Relaxed structures from a DFT study of the reaction O-NbF4* + H2O → O-NbF3(OH)* + HF (co-reactant's ligand exchange; following O-H* + NbF5 → O-NbF4* + HF; the grafted Nb is bonded to one O and one OH of the surface) on α-cristobalite SiO2(101) with 4.9 single silanols per nm²

They can include metastable forms, forms that only their symmetry keeps from distorting, and reference structures, such as a clean host or a free molecule. Many lattices were held, and may come from another functional. Learned potentials proposed many of the starting structures, and made any amorphous part.

A slab (4 F, 17 H, 1 Nb, 65 O and 32 Si atoms), relaxed in r2SCAN+rVV10 with the first 40 atoms held:
119
Lattice="12.8567 0 0 -2.0524 12.6918 0 0 0 25" pbc="T T F"
H 7.08 2.814 6
H 3.353 5.987 6
H -0.375 9.16 6
H 8.755 12.333 6
H 1.73 0.184 6.474
H 10.859 3.357 6.474
H 7.132 6.53 6.474
H 3.405 9.703 6.474
O 5.86 1.102 7.332
O 2.133 4.275 7.332
O 11.262 7.448 7.332
O 7.535 10.621 7.332
Si 6.589 2.542 7.355
Si 2.862 5.715 7.355
Si -0.866 8.888 7.355
Si 8.264 12.061 7.355
Si 2.254 0.295 7.843
O 9.267 0.518 7.774
Si 11.383 3.467 7.843
O 5.539 3.691 7.774
Si 7.656 6.64 7.843
O 1.812 6.864 7.774
Si 3.929 9.813 7.843
O 10.941 10.037 7.774
O 0 2.816 7.898
O 9.129 5.989 7.898
O 5.402 9.162 7.898
O 1.675 12.335 7.898
Si 5.232 0.017 8.345
O 2.383 1.84 8.29
Si 1.505 3.19 8.345
O 11.512 5.013 8.29
Si 10.634 6.363 8.345
O 7.785 8.186 8.29
Si 6.907 9.536 8.345
O 4.058 11.358 8.29
O 7.806 2.577 8.414
O 4.078 5.75 8.414
O 0.351 8.923 8.414
O 9.481 12.096 8.414
Si 9.11 1.722 8.846
Si 10.774 11.237 8.849
O 10.41 2.678 8.864
Si 5.38 4.893 8.854
O 6.68 5.852 8.865
Si 1.648 8.064 8.851
O 2.954 9.019 8.869
O -0.771 12.184 8.869
O 5.253 0.63 9.839
O 1.556 3.821 9.828
O 10.689 7.018 9.814
O 6.893 10.163 9.839
O 8.944 1.144 10.343
O 1.435 7.478 10.342
O 10.505 10.665 10.333
O 5.207 4.314 10.353
O 0.203 2.074 11.234
O 9.243 5.319 11.18
Si 4.64 0.379 11.309
Si 0.926 3.523 11.28
Si 10.029 6.732 11.252
O 5.521 8.5 11.335
Si 6.313 9.912 11.322
O 1.848 11.631 11.323
O -0.136 4.689 11.628
O 9.001 7.919 11.608
O 3.607 1.563 11.671
O 5.307 11.107 11.749
Si 11.087 10.794 11.837
Si 9.493 1.374 11.851
Si 5.72 4.5 11.88
Si 1.94 7.628 11.871
O -0.296 10.136 11.862
O 3.422 7.011 12.037
O 10.95 0.725 12.064
O 7.201 3.894 12.092
O 9.619 2.937 12.227
Si 8.744 4.291 12.335
O 5.821 6.063 12.284
O 2.064 9.181 12.31
Si 1.192 10.544 12.328
O -1.605 12.339 12.283
O 5.837 0.444 12.4
Si 12.502 1.048 12.366
O 2.088 3.568 12.406
O 11.192 6.718 12.374
Si 4.941 7.411 12.388
O 7.517 9.936 12.395
O 8.443 0.632 12.824
Si 3.408 2.718 12.797
O 4.696 3.697 12.837
Si -0.364 5.834 12.754
O 0.923 6.814 12.828
Si 8.805 9.032 12.77
O 10.105 9.995 12.842
Si 5.129 12.327 12.788
O -0.166 1.738 13.828
O 8.955 4.995 13.79
O 1.178 11.152 13.823
O 4.978 8.027 13.9
H 9.853 4.939 14.152
O -0.737 5.136 14.176
O 8.452 8.313 14.182
H 0.677 1.582 14.276
O 3.086 2.077 14.251
H 8.759 7.407 14.307
H 5.85 8.153 14.296
O 4.949 11.716 14.297
H -0.357 4.267 14.356
H 3.735 1.501 14.677
H 3.997 10.476 14.826
H 4.544 12.335 14.924
H 3.328 9.062 14.995
O 3.279 9.98 15.298
F 2.633 12.591 15.526
Nb 1.414 11.092 15.725
F 0.752 9.348 15.79
F -0.11 12.08 16.083
F 1.971 10.987 17.508

A slab (4 F, 17 H, 1 Nb, 65 O and 32 Si atoms), relaxed in r2SCAN+rVV10 with the first 40 atoms held:
119
Lattice="12.8567 0 0 -2.0524 12.6918 0 0 0 25" pbc="T T F"
H 7.08 2.814 6
H 3.353 5.987 6
H -0.375 9.16 6
H 8.755 12.333 6
H 1.73 0.184 6.474
H 10.859 3.357 6.474
H 7.132 6.53 6.474
H 3.405 9.703 6.474
O 5.86 1.102 7.332
O 2.133 4.275 7.332
O 11.262 7.448 7.332
O 7.535 10.621 7.332
Si 6.589 2.542 7.355
Si 2.862 5.715 7.355
Si -0.866 8.888 7.355
Si 8.264 12.061 7.355
Si 2.254 0.294 7.843
O 9.266 0.518 7.774
Si 11.383 3.467 7.843
O 5.539 3.691 7.774
Si 7.656 6.64 7.843
O 1.812 6.864 7.774
Si 3.929 9.813 7.843
O 10.942 10.037 7.774
O 0 2.816 7.898
O 9.129 5.989 7.898
O 5.402 9.162 7.898
O 1.675 12.335 7.898
Si 5.232 0.017 8.345
O 2.383 1.84 8.29
Si 1.505 3.19 8.345
O 11.512 5.013 8.29
Si 10.634 6.363 8.345
O 7.785 8.186 8.29
Si 6.907 9.536 8.345
O 4.058 11.358 8.29
O 7.806 2.577 8.414
O 4.078 5.75 8.414
O 0.351 8.923 8.414
O 9.48 12.096 8.414
Si 1.648 8.063 8.846
Si 9.107 1.72 8.856
O 10.409 2.674 8.865
Si 5.379 4.892 8.852
O 6.68 5.85 8.865
O 2.952 9.02 8.869
Si 10.785 11.238 8.855
O -0.773 12.198 8.865
O 5.237 0.67 9.822
O 1.532 3.843 9.817
O 10.637 7.022 9.82
O 6.915 10.17 9.829
O 5.192 4.305 10.344
O 1.419 7.455 10.322
O 8.928 1.153 10.363
O 10.642 10.655 10.357
O 0.075 2.187 11.232
O 9.212 5.352 11.243
Si 4.575 0.456 11.273
Si 0.857 3.606 11.257
Si 9.988 6.774 11.274
O 5.466 8.546 11.308
Si 6.27 9.946 11.288
O 1.746 11.723 11.27
O 3.57 1.663 11.629
O -0.165 4.813 11.583
O 5.259 11.169 11.616
O 8.964 7.969 11.65
Si 1.94 7.657 11.839
Si 9.42 1.375 11.894
Si 5.683 4.539 11.871
Si -1.744 10.89 11.893
O 3.407 7.019 12.023
O 10.887 0.757 12.144
O 7.148 3.91 12.114
O 5.822 6.108 12.215
O 2.091 9.233 12.17
O -0.275 10.282 12.196
O -1.633 12.461 12.238
O 9.531 2.939 12.274
O 5.756 0.469 12.381
Si 12.437 1.141 12.376
O 2.013 3.64 12.385
Si 8.685 4.312 12.378
O 11.164 6.805 12.382
Si 4.93 7.441 12.377
O 7.457 9.997 12.386
Si 1.293 10.617 12.362
Si -0.384 5.927 12.742
Si 5.028 12.318 12.727
O 8.365 0.59 12.848
Si 3.342 2.804 12.771
O 4.625 3.785 12.835
O 0.899 6.913 12.829
Si 8.774 9.131 12.766
O 10.047 10.122 12.833
O -0.183 1.816 13.838
O 8.869 5.008 13.839
O 1.73 11.206 13.823
O 5.133 7.986 13.882
H 0.721 1.768 14.185
O 2.98 2.149 14.206
H 9.77 5.015 14.194
O -0.745 5.211 14.156
O 8.507 8.5 14.245
O 4.692 11.591 14.172
H 8.414 7.542 14.306
H 4.414 8.459 14.33
H -0.333 4.362 14.354
H 5.483 11.078 14.634
H 3.66 1.646 14.682
H 6.978 9.614 14.994
F 3.241 9.449 15.12
F 4.858 0.513 15.369
O 6.551 10.409 15.362
Nb 2.838 11.305 15.374
H 6.22 10.184 16.239
F 1.476 11.104 16.597
F 4.175 11.253 16.715

A slab (3 F, 16 H, 1 Nb, 65 O and 32 Si atoms), relaxed in r2SCAN+rVV10 with the first 40 atoms held:
117
Lattice="12.8567 0 0 -2.0524 12.6918 0 0 0 25" pbc="T T F"
H 7.08 2.814 6
H 3.353 5.987 6
H -0.375 9.16 6
H 8.755 12.333 6
H 1.73 0.184 6.474
H 10.859 3.357 6.474
H 7.132 6.53 6.474
H 3.405 9.703 6.474
O 5.86 1.102 7.332
O 2.133 4.275 7.332
O 11.262 7.448 7.332
O 7.535 10.621 7.332
Si 6.589 2.542 7.355
Si 2.862 5.715 7.355
Si -0.866 8.888 7.355
Si 8.264 12.061 7.355
Si 2.254 0.295 7.843
O 9.267 0.518 7.774
Si 11.383 3.467 7.843
O 5.539 3.691 7.774
Si 7.656 6.64 7.843
O 1.812 6.864 7.774
Si 3.929 9.813 7.843
O 10.941 10.037 7.774
O 0 2.816 7.898
O 9.129 5.989 7.898
O 5.402 9.162 7.898
O 1.675 12.335 7.898
Si 5.232 0.017 8.345
O 2.383 1.84 8.29
Si 1.505 3.19 8.345
O 11.512 5.013 8.29
Si 10.634 6.363 8.345
O 7.785 8.186 8.29
Si 6.907 9.536 8.345
O 4.058 11.358 8.29
O 7.806 2.577 8.414
O 4.078 5.75 8.414
O 0.351 8.923 8.414
O 9.481 12.096 8.414
Si 1.651 8.063 8.85
Si 9.108 1.721 8.853
O 10.408 2.677 8.865
Si 5.379 4.891 8.85
O 6.678 5.852 8.865
O 2.953 9.021 8.867
Si 10.783 11.237 8.856
O -0.774 12.195 8.865
O 5.225 0.676 9.816
O 1.522 3.849 9.814
O 10.659 7.018 9.817
O 6.892 10.185 9.827
O 5.198 4.297 10.342
O 1.465 7.449 10.332
O 8.935 1.151 10.359
O 10.609 10.658 10.357
O 0.084 2.193 11.245
O 9.17 5.386 11.225
Si 4.55 0.471 11.265
Si 0.852 3.621 11.259
Si 9.973 6.793 11.254
O 5.44 8.571 11.3
Si 6.244 9.977 11.286
O 1.715 11.746 11.27
O 3.556 1.691 11.61
O -0.179 4.825 11.578
O 8.965 8.013 11.574
O 5.234 11.192 11.643
Si 9.429 1.403 11.884
Si 5.673 4.533 11.872
Si 1.927 7.695 11.864
Si 11.084 10.88 11.894
O 7.144 3.926 12.14
O 3.395 7.077 12.145
O 10.887 0.784 12.163
O 9.54 2.972 12.234
O 5.804 6.114 12.189
O 2.067 9.272 12.159
O -0.304 10.268 12.166
O -1.658 12.45 12.245
O 5.747 0.502 12.355
Si 12.445 1.147 12.389
O 2.011 3.676 12.381
Si 8.685 4.336 12.368
O 11.125 6.805 12.39
Si 4.94 7.458 12.367
O 7.425 10.004 12.388
Si 1.253 10.649 12.377
Si -0.407 5.94 12.735
Si 8.738 9.122 12.736
Si 5.021 12.374 12.724
O 8.363 0.638 12.846
Si 3.325 2.812 12.771
O 4.614 3.793 12.838
O 0.863 6.941 12.823
O 10.019 10.105 12.84
O -0.158 1.818 13.849
O 8.917 5.018 13.829
O 1.622 11.235 13.834
O 5.154 8.045 13.884
O -0.762 5.218 14.15
O 8.353 8.386 14.138
H 0.755 1.785 14.177
O 2.945 2.143 14.189
H 9.822 4.968 14.173
H 6.071 8.144 14.184
O 4.705 11.703 14.203
H 8.755 7.529 14.324
H -0.324 4.385 14.358
H 3.584 1.551 14.634
H 3.977 8.938 14.734
H 5.326 11.858 14.927
O 3.285 9.496 15.158
F 4.678 0.462 15.306
Nb 2.698 11.219 15.449
F 1.333 10.964 16.659
F 4.085 11.565 16.702

A slab (3 F, 16 H, 1 Nb, 65 O and 32 Si atoms), relaxed in r2SCAN+rVV10 with the first 40 atoms held:
117
Lattice="12.8567 0 0 -2.0524 12.6918 0 0 0 25" pbc="T T F"
H 7.08 2.814 6
H 3.353 5.987 6
H -0.375 9.16 6
H 8.755 12.333 6
H 1.73 0.184 6.474
H 10.859 3.357 6.474
H 7.132 6.53 6.474
H 3.405 9.703 6.474
O 5.86 1.102 7.332
O 2.133 4.275 7.332
O 11.262 7.448 7.332
O 7.535 10.621 7.332
Si 6.589 2.542 7.355
Si 2.862 5.715 7.355
Si -0.866 8.888 7.355
Si 8.264 12.061 7.355
Si 2.254 0.295 7.843
O 9.267 0.518 7.774
Si 11.383 3.467 7.843
O 5.539 3.691 7.774
Si 7.656 6.64 7.843
O 1.812 6.864 7.774
Si 3.929 9.813 7.843
O 10.941 10.037 7.774
O 0 2.816 7.898
O 9.129 5.989 7.898
O 5.402 9.162 7.898
O 1.675 12.335 7.898
Si 5.232 0.017 8.345
O 2.383 1.84 8.29
Si 1.505 3.19 8.345
O 11.512 5.013 8.29
Si 10.634 6.363 8.345
O 7.785 8.186 8.29
Si 6.907 9.536 8.345
O 4.058 11.358 8.29
O 7.806 2.577 8.414
O 4.078 5.75 8.414
O 0.351 8.923 8.414
O 9.481 12.096 8.414
Si 1.649 8.063 8.848
Si 9.107 1.72 8.852
O 10.408 2.675 8.865
Si 5.377 4.891 8.852
O 6.679 5.848 8.865
O 2.951 9.022 8.868
Si 10.785 11.239 8.853
O -0.772 12.197 8.864
O 5.238 0.668 9.823
O 1.535 3.856 9.809
O 10.631 7.006 9.827
O 6.914 10.166 9.834
O 5.177 4.297 10.34
O 1.437 7.458 10.329
O 8.932 1.137 10.352
O 10.633 10.666 10.356
O 0.08 2.197 11.212
Si 0.854 3.621 11.245
Si 4.572 0.455 11.272
O 9.184 5.387 11.297
Si 9.981 6.798 11.29
O 5.462 8.528 11.292
Si 6.274 9.925 11.293
O 1.753 11.72 11.278
O 3.566 1.657 11.627
O -0.171 4.822 11.568
O 8.987 8.025 11.632
O 5.256 11.148 11.631
Si 9.435 1.382 11.874
Si 5.675 4.518 11.867
Si 1.94 7.658 11.853
Si -1.75 10.906 11.889
O 10.9 0.766 12.139
O 7.137 3.874 12.091
O 3.407 7.027 12.065
O 9.536 2.947 12.23
O 5.817 6.087 12.21
O 2.086 9.235 12.186
O -0.285 10.281 12.176
O -1.615 12.479 12.23
O 5.762 0.468 12.377
Si 12.45 1.157 12.363
O 2.014 3.655 12.368
Si 8.664 4.302 12.389
O 11.164 6.81 12.391
Si 4.942 7.431 12.378
O 7.433 9.968 12.415
Si 1.278 10.614 12.361
Si -0.389 5.923 12.743
Si 5.042 12.329 12.702
O 8.381 0.593 12.835
Si 3.326 2.799 12.767
O 4.622 3.766 12.839
O 0.893 6.913 12.831
Si 8.786 9.146 12.795
O 10.038 10.167 12.841
O -0.169 1.849 13.818
O 1.675 11.201 13.836
O 8.781 4.902 13.888
O 5.203 7.992 13.871
O -0.717 5.182 14.15
H 0.741 1.82 14.155
O 2.935 2.139 14.19
H 9.662 5.112 14.223
O 4.689 11.66 14.188
H -0.407 4.276 14.266
O 8.659 8.505 14.27
H 7.888 7.955 14.449
H 4.496 8.449 14.354
H 5.398 11.171 14.627
H 3.579 1.566 14.654
F 3.339 9.505 15.128
Nb 2.699 11.289 15.437
O 4.725 0.524 15.46
H 5.413 1.041 15.896
F 1.336 10.909 16.609
F 4.074 11.376 16.736

A slab (3 F, 16 H, 1 Nb, 65 O and 32 Si atoms), relaxed in r2SCAN+rVV10 with the first 40 atoms held:
117
Lattice="12.8567 0 0 -2.0524 12.6918 0 0 0 25" pbc="T T F"
H 7.08 2.814 6
H 3.353 5.987 6
H -0.375 9.16 6
H 8.755 12.333 6
H 1.73 0.184 6.474
H 10.859 3.357 6.474
H 7.132 6.53 6.474
H 3.405 9.703 6.474
O 5.86 1.102 7.332
O 2.133 4.275 7.332
O 11.262 7.448 7.332
O 7.535 10.621 7.332
Si 6.589 2.542 7.355
Si 2.862 5.715 7.355
Si -0.866 8.888 7.355
Si 8.264 12.061 7.355
Si 2.254 0.295 7.843
O 9.267 0.518 7.774
Si 11.383 3.467 7.843
O 5.539 3.691 7.774
Si 7.656 6.64 7.843
O 1.812 6.864 7.774
Si 3.929 9.813 7.843
O 10.941 10.037 7.774
O 0 2.816 7.898
O 9.129 5.989 7.898
O 5.402 9.162 7.898
O 1.675 12.335 7.898
Si 5.232 0.017 8.345
O 2.383 1.84 8.29
Si 1.505 3.19 8.345
O 11.512 5.013 8.29
Si 10.634 6.363 8.345
O 7.785 8.186 8.29
Si 6.907 9.536 8.345
O 4.058 11.358 8.29
O 7.806 2.577 8.414
O 4.078 5.75 8.414
O 0.351 8.923 8.414
O 9.481 12.096 8.414
Si 5.377 4.89 8.849
Si 1.652 8.066 8.846
Si 9.107 1.72 8.852
O 10.408 2.676 8.865
O 6.678 5.848 8.865
O 2.953 9.025 8.869
Si 10.783 11.239 8.853
O -0.771 12.194 8.865
O 5.237 0.67 9.821
O 1.541 3.85 9.813
O 10.637 7.008 9.825
O 6.901 10.167 9.834
O 5.172 4.279 10.328
O 1.463 7.479 10.34
O 8.936 1.134 10.351
O 10.615 10.665 10.354
O 0.103 2.17 11.212
Si 4.58 0.433 11.27
Si 0.871 3.596 11.253
O 9.201 5.375 11.289
Si 9.991 6.789 11.29
O 5.474 8.529 11.319
Si 6.281 9.93 11.303
O 1.787 11.679 11.255
O 3.555 1.616 11.642
O -0.162 4.79 11.581
O 8.995 8.01 11.639
O 5.259 11.144 11.658
Si 5.69 4.49 11.849
Si 9.451 1.378 11.87
Si 1.954 7.638 11.868
Si -1.752 10.888 11.884
O 7.155 3.849 12.049
O 10.913 0.75 12.124
O 3.432 7.049 12.118
O -0.28 10.259 12.128
O 9.563 2.943 12.224
O 5.833 6.061 12.181
O -1.607 12.455 12.242
O 2.072 9.212 12.285
O 5.77 0.463 12.369
Si 12.461 1.136 12.364
O 2.031 3.627 12.376
Si 8.674 4.289 12.377
O 11.183 6.797 12.385
Si 4.988 7.413 12.401
O 7.458 9.979 12.403
Si 1.265 10.624 12.365
Si -0.384 5.897 12.748
Si 5.055 12.342 12.717
O 8.398 0.598 12.836
Si 3.346 2.772 12.775
O 4.643 3.737 12.823
O 0.911 6.875 12.832
Si 8.79 9.134 12.8
O 10.059 10.135 12.848
O -0.168 1.83 13.819
O 1.634 11.236 13.826
O 8.759 4.889 13.875
O 5.308 7.923 13.9
H 2.763 9.124 14.04
H 0.732 1.782 14.178
O 2.974 2.132 14.212
H 9.627 5.104 14.237
O -0.719 5.173 14.16
O 4.705 11.712 14.214
H -0.402 4.272 14.296
O 8.628 8.494 14.271
H 4.648 8.44 14.403
H 7.808 8.021 14.454
H 3.627 1.589 14.684
H 5.439 11.439 14.779
O 3.197 9.398 14.869
F 4.741 0.414 15.421
Nb 2.733 11.19 15.414
F 1.39 10.906 16.636
F 4.149 11.087 16.646

A slab (3 F, 16 H, 1 Nb, 65 O and 32 Si atoms), relaxed in r2SCAN+rVV10 with the first 40 atoms held:
117
Lattice="12.8567 0 0 -2.0524 12.6918 0 0 0 25" pbc="T T F"
H 7.08 2.814 6
H 3.353 5.987 6
H -0.375 9.16 6
H 8.755 12.333 6
H 1.73 0.184 6.474
H 10.859 3.357 6.474
H 7.132 6.53 6.474
H 3.405 9.703 6.474
O 5.86 1.102 7.332
O 2.133 4.275 7.332
O 11.262 7.448 7.332
O 7.535 10.621 7.332
Si 6.589 2.542 7.355
Si 2.862 5.715 7.355
Si -0.866 8.888 7.355
Si 8.264 12.061 7.355
Si 2.254 0.294 7.843
O 9.266 0.518 7.774
Si 11.383 3.467 7.843
O 5.539 3.691 7.774
Si 7.656 6.64 7.843
O 1.812 6.864 7.774
Si 3.929 9.813 7.843
O 10.942 10.037 7.774
O 0 2.816 7.898
O 9.129 5.989 7.898
O 5.402 9.162 7.898
O 1.675 12.335 7.898
Si 5.232 0.017 8.345
O 2.383 1.84 8.29
Si 1.505 3.19 8.345
O 11.512 5.013 8.29
Si 10.634 6.363 8.345
O 7.785 8.186 8.29
Si 6.907 9.536 8.345
O 4.058 11.358 8.29
O 7.806 2.577 8.414
O 4.078 5.75 8.414
O 0.351 8.923 8.414
O 9.48 12.096 8.414
Si 1.65 8.062 8.847
Si 9.108 1.72 8.852
O 10.409 2.676 8.866
Si 5.377 4.891 8.85
O 6.679 5.848 8.866
O 2.951 9.023 8.868
Si 10.784 11.238 8.853
O -0.773 12.198 8.865
O 5.239 0.675 9.82
O 1.533 3.851 9.813
O 10.632 7.011 9.824
O 6.909 10.175 9.83
O 5.177 4.29 10.335
O 1.45 7.448 10.326
O 8.937 1.137 10.354
O 10.63 10.655 10.353
O 0.08 2.21 11.238
Si 4.572 0.465 11.268
Si 0.862 3.629 11.258
O 9.201 5.395 11.307
Si 9.989 6.81 11.291
O 5.468 8.546 11.306
Si 6.277 9.943 11.295
O 1.744 11.735 11.27
O 3.573 1.671 11.63
O -0.153 4.838 11.586
O 8.991 8.034 11.633
O 5.257 11.163 11.638
Si 1.964 7.666 11.844
Si 9.447 1.386 11.874
Si 5.693 4.519 11.854
Si -1.742 10.898 11.882
O 10.907 0.759 12.141
O 7.153 3.869 12.067
O 3.428 7.033 12.068
O 2.109 9.248 12.147
O 9.556 2.952 12.222
O 5.844 6.09 12.179
O -0.276 10.27 12.162
O -1.604 12.474 12.207
Si 1.285 10.615 12.344
O 5.76 0.473 12.373
Si 12.458 1.146 12.369
O 2.024 3.66 12.38
Si 8.675 4.302 12.387
O 11.18 6.836 12.385
Si 4.967 7.428 12.378
O 7.449 9.996 12.403
Si -0.373 5.954 12.746
Si 5.048 12.35 12.705
O 8.389 0.608 12.841
Si 3.345 2.814 12.77
O 4.638 3.782 12.837
O 0.914 6.938 12.832
Si 8.788 9.159 12.793
O 10.054 10.164 12.846
O -0.16 1.798 13.842
O 1.678 11.186 13.824
O 8.773 4.888 13.891
O 5.246 7.945 13.884
H 0.752 1.774 14.17
O 2.972 2.158 14.202
H 9.647 5.116 14.232
O -0.712 5.24 14.165
O 4.702 11.693 14.199
H -0.326 4.375 14.341
H 4.564 8.464 14.341
O 8.631 8.518 14.266
H 7.818 8.032 14.443
H 3.633 1.623 14.67
H 5.439 11.501 14.793
F 3.316 9.46 15.032
F 4.744 0.465 15.407
Nb 2.74 11.249 15.403
O 1.406 10.914 16.65
F 4.139 11.292 16.686
H 1.443 10.812 17.607

A slab (3 F, 16 H, 1 Nb, 65 O and 32 Si atoms), relaxed in r2SCAN+rVV10 with the first 40 atoms held:
117
Lattice="12.8567 0 0 -2.0524 12.6918 0 0 0 25" pbc="T T F"
H 7.08 2.814 6
H 3.353 5.987 6
H -0.375 9.16 6
H 8.755 12.333 6
H 1.73 0.184 6.474
H 10.859 3.357 6.474
H 7.132 6.53 6.474
H 3.405 9.703 6.474
O 5.86 1.102 7.332
O 2.133 4.275 7.332
O 11.262 7.448 7.332
O 7.535 10.621 7.332
Si 6.589 2.542 7.355
Si 2.862 5.715 7.355
Si -0.866 8.888 7.355
Si 8.264 12.061 7.355
Si 2.254 0.295 7.843
O 9.267 0.518 7.774
Si 11.383 3.467 7.843
O 5.539 3.691 7.774
Si 7.656 6.64 7.843
O 1.812 6.864 7.774
Si 3.929 9.813 7.843
O 10.941 10.037 7.774
O 0 2.816 7.898
O 9.129 5.989 7.898
O 5.402 9.162 7.898
O 1.675 12.335 7.898
Si 5.232 0.017 8.345
O 2.383 1.84 8.29
Si 1.505 3.19 8.345
O 11.512 5.013 8.29
Si 10.634 6.363 8.345
O 7.785 8.186 8.29
Si 6.907 9.536 8.345
O 4.058 11.358 8.29
O 7.806 2.577 8.414
O 4.078 5.75 8.414
O 0.351 8.923 8.414
O 9.481 12.096 8.414
Si 1.646 8.062 8.843
Si 9.107 1.72 8.853
O 10.409 2.675 8.867
Si 5.378 4.893 8.853
O 6.68 5.849 8.865
O 2.95 9.019 8.87
Si 10.787 11.238 8.855
O -0.773 12.2 8.864
O 5.233 0.665 9.824
O 1.54 3.851 9.811
O 10.641 7.01 9.823
O 6.914 10.167 9.835
O 5.187 4.311 10.347
O 1.395 7.443 10.311
O 8.931 1.141 10.356
O 10.657 10.662 10.36
O 0.113 2.161 11.208
Si 0.871 3.593 11.249
Si 4.585 0.433 11.278
O 9.227 5.35 11.272
Si 10.003 6.772 11.286
O 5.486 8.5 11.271
Si 6.289 9.901 11.3
O 1.781 11.689 11.284
O -0.171 4.776 11.584
O 8.992 7.979 11.645
O 3.573 1.625 11.657
O 5.263 11.11 11.67
Si 1.943 7.612 11.82
Si 9.45 1.366 11.877
Si 5.691 4.519 11.874
Si -1.723 10.885 11.897
O 3.413 6.968 11.951
O 10.917 0.748 12.117
O 7.157 3.881 12.084
O 2.109 9.184 12.17
O -0.254 10.266 12.195
O 9.547 2.925 12.257
O 5.826 6.083 12.253
Si 4.918 7.415 12.346
O -1.599 12.454 12.255
O 5.785 0.448 12.369
Si 12.466 1.133 12.361
O 2.031 3.632 12.371
Si 8.688 4.293 12.384
O 11.19 6.793 12.383
O 7.459 9.935 12.412
Si 1.318 10.571 12.36
Si -0.375 5.893 12.745
Si 5.06 12.313 12.718
O 8.409 0.563 12.841
Si 3.347 2.787 12.78
O 4.643 3.75 12.837
O 0.923 6.864 12.825
Si 8.81 9.114 12.796
O 10.063 10.133 12.834
O -0.175 1.836 13.815
O 5.048 8.012 13.839
O 1.766 11.126 13.837
O 8.818 4.935 13.865
H 0.725 1.8 14.172
O 2.963 2.156 14.218
H 9.709 5.088 14.206
O -0.719 5.172 14.159
H 4.317 8.537 14.219
O 4.707 11.681 14.222
H -0.4 4.271 14.29
O 8.698 8.483 14.278
H 8.05 7.786 14.418
H 3.635 1.653 14.708
H 5.448 11.51 14.817
F 4.796 0.541 15.368
O 3.28 9.45 15.363
Nb 2.743 11.316 15.45
H 3.81 9.132 16.107
F 1.346 11.191 16.641
F 4.113 11.448 16.761
